DFT results

With r2SCAN meta-GGA, we obtain for the (11-20) surface of BaIrAlO6 (space group P312) (10.1 Å film) an EA of 5.67 eV.
With HSE06 hybrid DFT, we obtain for the AgBiIn(0 0 1) surface (space group Immm, no. 71) (17.6 Å film) a theoretical bandgap energy of 0.00 eV.
Calculations on Sb substituting for S in Na2Al2SSe3 (space group C2) (1 in 6) with rev-vdW-DF2 yield a total spin moment per cell of 1 μ_B and a maximum local spin moment of 0.292 μ_B.
Calculations on ThIr2Ge2 (space group P4/nmm) with r2SCAN meta-GGA yield a formation energy from the elements of -0.89 eV atom⁻¹.